An O atom (neighbours Ga at 1.85 Å (which has 5 O), Ga at 1.89 Å (5 O), Zn at 1.92 Å (5 O); 3.03 Å from the defect) at an O vacancy holding two H (charge 0; as two H on metals; the missing O was bonded to 1 Ga and 2 Zn; nearest metals Zn at 1.5 Å, Zn at 2.7 Å, Zn at 2.8 Å, Zn at 3.5 Å and Ga at 3.5 Å) in InGaZnO4 with an amorphous structure was studied in HSE06 on r2SCAN geometries (remark: such values missed their lab check; a learned potential made the glass; the structure isn't a minimum in HSE06; includes a lasting rearrangement of the glass), where its quadrupole coupling C_Q of ¹⁷O equals 5.36 MHz and its field-gradient asymmetry η equals 0.28.